Calculated properties

r²SCAN run on rhodium interstitial in amorphous ZrO2, in the -1 charge state, mean over the most stable site of each cell (remark: this method missed its lab check; a learned potential made the glass) finished: shortest interatomic distance from Rh = 2.06 Å
r²SCAN run on an extra Rh atom in amorphous Zr2Al2O7, charge 0, mean over cells' lowest sites (remark: this method missed its lab check; a learned potential made the glass) finished: shortest interatomic distance from Rh = 2.11 Å
r²SCAN run on interstitial Rh atom in organosilicate glass (SiCOH) with 25% CH2 bridges, in the -1 charge state, mean over the most stable site of each cell (remark: this method missed its lab check; the glass is a bond-switching model) finished: shortest interatomic distance from Rh = 1.51 Å